Task: estimate the r2SCAN+rVV10 result for the (001) surface of AgAs<sub>2</sub>F<sub>12</sub> (P-1) (outermost layer F, subsurface F and AsF, from the bulk band edges) (remark: The electron affinity lies outside the usual range, so it may be wrong).
Answer: E<sub>vac</sub> − E<sub>CBM</sub> 9.25 eV

Q: What does r²SCAN give for the (102) surface of paracelsian-type Ga<sub>2</sub>SrSi<sub>2</sub>O<sub>8</sub> (outermost layer GaO<sub>2</sub>, subsurface Ga)?
A: The shift of the outer Ga atoms toward the vacuum, relative to the slab midplane is -0.57 Å.

Task: estimate the r²SCAN result for the (105) surface of SmCuP2 (I4/mmm) (ending in half a plane of P over Cu).
Answer: vacuum work function 4.19 eV

Task: estimate the r2SCAN with HSE06 band edges result for Sc on Be's site in Be2PN3 (Cmc21) (in the growth that favours it most) (remark: further charges may be stable).
Answer: formation energy (E<sub>F</sub> = E<sub>g</sub>/2) 3.18 eV

Task: estimate the r²SCAN result for the (110) surface of ZrF<sub>4</sub> (zirconium fluoride) (P2<sub>1</sub>/c) (outermost layer a half layer of F, subsurface F, a half layer of F and F, from the bulk band edges).
Answer: ionisation energy 11.22 eV

Q: What does r²SCAN give for the (101) surface of Na<sub>2</sub>SnO<sub>3</sub> (sodium metastannate) (C2/c) (outermost layer O, subsurface Na<sub>2</sub>SnO)?
A: The surface energy σ is 0.81 J m-2.

Task: estimate the r²SCAN result for the (111) surface of ZnCo<sub>2</sub>Ge (Fm-3m) (outermost layer Co, subsurface Ge and, on the other side, outermost layer Zn, subsurface Co).
Answer: average surface energy 1.89 J m-2 and azimuthally averaged mean surface stress (tensile > 0) 1.8 N/m

Q: What does r²SCAN give for the (110) surface of A15 SnTa<sub>3</sub> (outermost layer a half layer of Sn, subsurface Ta)?
A: The shift of the outer Sn atoms toward the vacuum, relative to the slab midplane is -0.02 Å.

Task: estimate the r2SCAN with HSE06 band edges result for S on N's site in MgB9N (R-3m) (in the growth that favours it most).
Answer: defect formation energy at the valence band maximum (q = +1) -0.26 eV and defect formation energy at the valence band maximum (q = 0) 2.08 eV

Task: estimate the HSE06 result for interstitial Hf in Hf3O3N2 (Cmcm) (remark: further charges may be stable).
Answer: (0/+) thermodynamic transition level above the valence band edge 3.45 eV and (0/+) thermodynamic transition level below the conduction band edge 1.13 eV

Task: estimate the r²SCAN result for the (11-20) surface of GaCa<sub>3</sub>Na<sub>3</sub>P<sub>4</sub> (P6<sub>3</sub>mc) (outermost layer Na (out of NaCaP), subsurface CaP (out of NaCaP) and NaCaGaP<sub>2</sub>, from the bulk band edges).
Answer: E<sub>vac</sub> − E<sub>CBM</sub> 1.39 eV

Q: What does DD-RSH-CAM give for an O vacancy in V<sub>3</sub>BiSr<sub>2</sub>O<sub>11</sub> (P-1) (2i site at (0.47, 0.66, 0.41)) (remark: further charges may be stable)?
A: The (+/2+) thermodynamic transition level above the valence band edge is 2.27 eV and the (+/2+) thermodynamic transition level below the conduction band edge is 3.13 eV.